compound, space group, case, method, remark, result
Ir₃Se₂Te₄, C2/m, -, r²SCAN+D3(BJ)-ATM+SOC, -, electronic density of states near the Fermi level (within about 0.2 eV) 0.179 states/eV per atom
HfTiN2, Pmmn, -, DFT-r2SCAN, -, electronic density of states near the Fermi level (within about 0.2 eV) 0.350 states/eV per atom
GaTi₂C, R3m, -, rev-vdW-DF2, -, electronic density of states near the Fermi level (within about 0.2 eV) 0.338 states/eV per atom; average electron speed at the Fermi level 4.223 10⁵ m/s
γ-titanium aluminide, P4/mmm, -, SCAN+rVV10, -, electronic density of states near the Fermi level (within about 0.2 eV) 0.760 states/eV per atom; average electron speed at the Fermi level 4.166 10⁵ m/s
AlHf₂, Cmcm, -, LDA+SOC, -, electronic density of states near the Fermi level (within about 0.2 eV) 0.814 states/eV per atom
indium monotelluride (InTe), Fm-3m, uniaxial strain ∥ [111]: +1.2%, AM05, -, "electronic density of states near the Fermi level (within about 0.2 eV) 0.477 states/eV per atom; average electron speed at the Fermi level 9.719 10⁵ m/s; energy difference ΔE with respect to the unstrained lattice 0.649 meV atom⁻¹; σ (uniaxial, tension positive) 0.537 GPa"
CrTiP, P-62m, "(0001) biaxial strain, ε∥ = +2.4%, ε⊥ = 0", LAK, -, electronic density of states near the Fermi level (within about 0.2 eV) 0.514 states/eV per atom
In₃Cu₄Co, P3m1, -, DFT (LDA), -, electronic density of states near the Fermi level (within about 0.2 eV) 0.609 states/eV per atom; spin polarization ratio near the Fermi energy -47.34 %; largest on-site spin moment 1.623 Bohr magnetons
PdIr₃Mn, Imm2, -, DFT (LDA), not the ground state, electronic density of states near the Fermi level (within about 0.2 eV) 1.155 states/eV per atom; spin polarization ratio near the Fermi energy 6.71 %; largest on-site spin moment 0.999 Bohr magnetons
Ir₄RuRe, P2/m, -, DFT-r2SCAN, -, electronic density of states near the Fermi level (within about 0.2 eV) 0.750 states/eV per atom
SnAl₂BaO₆, P4/mmm, P = 12 GPa, DFT (LDA), -, electronic density of states near the Fermi level (within about 0.2 eV) 0.169 states/eV per atom
ScV2, P6/mmm, +1% biaxial strain in the (0001) plane, GW (G0W0@PBEsol), -, electronic density of states near the Fermi level (within about 0.2 eV) 0.952 states/eV per atom; average electron speed at the Fermi level 2.580 10⁵ m/s
AgAl4, R-3m, -, TASK, -, electronic density of states near the Fermi level (within about 0.2 eV) 0.247 states/eV per atom
MoTaSnS6, Cm, -, DFT (LDA), -, electronic density of states near the Fermi level (within about 0.2 eV) 0.373 states/eV per atom
GaNiPt₂, P4/mmm, -, DFT (LDA), -, electronic density of states near the Fermi level (within about 0.2 eV) 0.903 states/eV per atom; average electron speed at the Fermi level 2.834 10⁵ m/s; largest on-site spin moment 0.000 Bohr magnetons
Al₃AgPr, I4mm, "(100) biaxial strain, ε∥ = +1.5%, ε⊥ = 0", PBEsol+U, -, electronic density of states near the Fermi level (within about 0.2 eV) 0.251 states/eV per atom; spin polarization ratio near the Fermi energy -4.77 %; largest on-site spin moment 1.930 Bohr magnetons
CuNiMg₂, Fm-3m, -, SCAN, -, electronic density of states near the Fermi level (within about 0.2 eV) 0.409 states/eV per atom; average electron speed at the Fermi level 7.926 10⁵ m/s
Nb₃Ta₅, P4/mmm, under biaxial strain of +0.75% in the (001) plane, SOGGA, -, electronic density of states near the Fermi level (within about 0.2 eV) 1.426 states/eV per atom; mean in-plane stress (negative in compression) 2.155 GPa
Zr3CuP, Cmcm, -, DFT-PBEsol, -, electronic density of states near the Fermi level (within about 0.2 eV) 0.905 states/eV per atom; Hill shear modulus 34.91 GPa; Young's modulus (Voigt–Reuss–Hill average) 95.13 GPa; ν (Hill average) 0.362; vL (polycrystal) 5.010 km/s; S-wave velocity of the polycrystalline material 2.327 km/s
Zn₂Ni₂NbTi, P-3m1, under biaxial strain of +1.5% in the (0001) plane, WC, -, electronic density of states near the Fermi level (within about 0.2 eV) 0.501 states/eV per atom
NiPt₃, P4/mmm, uniaxial strain ∥ [001]: +1.6%, MS-B86bl, -, "electronic density of states near the Fermi level (within about 0.2 eV) 0.947 states/eV per atom; average electron speed at the Fermi level 4.418 10⁵ m/s; spin polarization ratio near the Fermi energy -9.75 %; largest on-site spin moment 1.042 Bohr magnetons; energy difference ΔE with respect to the unstrained lattice 2.218 meV atom⁻¹; σ (uniaxial, tension positive) 3.315 GPa"
TaSbRh6, P4/mmm, -3.6% uniaxial strain along [110], r²SCAN+D3(BJ)-ATM+SOC, -, electronic density of states near the Fermi level (within about 0.2 eV) 0.585 states/eV per atom
alpha-AuTi, -, -, WC, -, electronic density of states near the Fermi level (within about 0.2 eV) 0.539 states/eV per atom; average electron speed at the Fermi level 4.167 10⁵ m/s
ZnAuCu₃, C2/c, -, r²SCAN+SOC, -, electronic density of states near the Fermi level (within about 0.2 eV) 0.274 states/eV per atom